Task: estimate the r²SCAN+rVV10 result for a film of SrN₂O₆(110) on SnSb₂Te₄(0001).
Answer: separation work 0.182 J m-2, minimum atom–atom distance between film and substrate 3.19 Å and interface dipole 0.367 eV

Task: estimate the r²SCAN+rVV10 with HSE06 band edges result for B₆O(011̄2) with a tetragonal MoO₂(101) overlayer (remark: this method failed a lab check: a barrier's change between two metals on one substrate).
Answer: n-SBH 1.81 eV and p-SBH 0.998 eV